DFT results

Compound, Symmetry, Case, Theory, Remark, Calculated energy gap [eV], experimental value
orthorhombic PdCo3, #44, -, GGA-PBEsol, -, 0.0, -
ScCN2F, Cmcm, -, MS1, -, 2.4, -
trigonal Yb2O2Te, #164, at p = 3 GPa, HSE, doubtful: two programs disagree under PBEsol; 4f levels left out, 1.0, -
tetragonal RuAg, #123, -, GGA-PBEsol, -, 0.0, -
orthorhombic RuW5Al6, #71, -, PBEsol+DMFT, -, 0.0, -
Ag2CaCl4, C2/m, on the lattice of Ag2CaBr4, GGA-PBEsol, -, 2.3, -
cubic Ag2LiF4, #227, -, HSE, -, 0.0, -
tetragonal ordered Si0.5Ge0.5O2, #82, -, QSGW, -, 9.8, -
triclinic Zn2As2O7, #2, -, HSE, -, 4.1, -
monoclinic PdPtFe6, #12, P4/mmm-type ordering, PBEsol+DMFT, -, 0.0, -
rhombohedral ordered Zn0.25Hg0.75S, #160, -, GW (G0W0 from HSE06), -, 0.9, -
C40 CrSi2, -, -, GW (G0W0 from PBE), -, 0.5, "band gap = 0.35 eV (C40, single crystal)"